We ran r²SCAN+rVV10 on the band of the Si-O stretch of OH bonded to Si (mixed with the motion of the slab's own bonds; the lower in wavenumber of 2 such; one mode per cell) at the reacting site after the step O-H* + Hf(MeCp)2Me(OMe) → O-Hf(MeCp)2(OMe)* + CH4 on α-cristobalite SiO2(101) surface with 4.9 single silanol groups per nm² (cell area 1.6 nm²) (remark: the product may have lower forms) and found that its mean internuclear distance r of the bonds taking part in the stretch is 1.621 Å, its Cartesian interatomic force constant along the bond is 27.1 eV/Å² and its fraction of the band's vibrational character from the assigned motion is 70 %.